DFT results

Within CCSD(T)//ωB97X-D3(BJ), the gas-phase silylation CuI + SiH4 → Cu(SiH3) + HI (remark: not checked against measurements; the saddle lies below the separated products; its basis overbinds saddles with such heavy atoms, so the barrier is probably too low) is found to have a ΔH‡ (298 K, singlet path, vs. separated reactants) of 68.3 kJ mol⁻¹.

the gas-phase reaction SiF3(NiPr2) → SiF3(NHiPr) + propene was studied in CCSD(T)//PBE0-D3(BJ) (remark: not checked against measurements), where its Δ‡H at 298 K (one step) equals 293.9 kJ mol⁻¹.

the gas-phase reaction GeMe3(NHMe) → GeHMe3 + HN=CH2 was studied in ωB97M(2)//PBE0-D3(BJ) (remark: not checked against measurements), where its Δ‡H at 298 K (one step) equals 321.2 kJ mol⁻¹.

the gas-phase reaction MoO2(Me-amd)2 + H2 → MoO2H(Me-amd) + HMe-amd (Me-amd: N,N'-dimethylacetamidinato) was studied in CCSD(T)//PBE0-D3(BJ) (remark: not checked against measurements), where its one-step enthalpic barrier at 298 K, measured from the isolated reactants equals 117.8 kJ mol⁻¹.

the gas-phase reaction ZnH(NHtBu) → Zn + tBuNH2 was studied in ωB97M(2)//PBE0-D3(BJ) (remark: not checked against measurements), where its Δ‡H at 298 K (one step) equals 272.6 kJ mol⁻¹.

the gas-phase reaction MoCl4 + SiH4 → MoHCl3 + SiH3Cl was studied in r2SCAN-D4//PBE0-D3(BJ) (remark: not checked against measurements; oxidative addition wasn't searched), where its one-step enthalpic barrier at 298 K, measured from the isolated reactants equals 92.8 kJ mol⁻¹.

the gas-phase reaction Ti(NMe2)3(NiPr2) → TiH(NMe2)3 + iPrN=CMe2 was studied in PBE0-D3(BJ) (remark: not checked against measurements), where its Δ‡H at 298 K (one step) equals 179.7 kJ mol⁻¹ and its ΔS^‡ for one step at 298 K, 1 bar equals -8 J/(mol K).

Within PBE0-D3(BJ), the gas-phase reaction cyclo[CH2CH2CH2CH2CH2CH2CH2CH2] → cyclo[CH2CH2CH2CH2CH2CH2CHCH] + H2 (remark: the same calculation in ωB97M-V missed its lab check on main-group barriers) is found to have a one-step enthalpy of activation, 298 K of 469.0 kJ mol⁻¹ and an activation entropy ΔS‡ at 298 K, 1 bar, one step of 9 J/(mol K).

the gas-phase reaction Hf(N(CH3)2)3Cp → Hf(CH3NCH2)(N(CH3)2)Cp + HN(CH3)2 was studied in ωB97M(2)//PBE0-D3(BJ) (remark: the same calculation in ωB97M-V missed its lab check on main-group barriers; the saddle lies below the separated products), where its one-step enthalpy of activation, 298 K equals 136.6 kJ mol⁻¹.

Within CCSD(T)//PBE0-D3(BJ), the gas-phase reaction Zr(MeCp)2Me(OMe) → Zr(MeCp)2HMe + HCHO (remark: not checked against measurements; the saddle lies below the separated products) is found to have a Δ‡H at 298 K (one step) of 229.6 kJ mol⁻¹.

the gas-phase reaction ZnMe(OEt) → ZnHMe + MeCHO was studied in PBE0-D3(BJ) (remark: not checked against measurements), where its Δ‡H at 298 K (one step) equals 138.3 kJ mol⁻¹ and its ΔS^‡ for one step at 298 K, 1 bar equals -6 J/(mol K).

the gas-phase reaction NbEt5 + H2O → NbEt4(OH) + C2H6 was studied in ωB97M(2)//PBE0-D3(BJ) (remark: not checked against measurements; the barrier from the reactants' complex may be much higher), where its one-step enthalpic barrier at 298 K, measured from the isolated reactants equals 21.4 kJ mol⁻¹.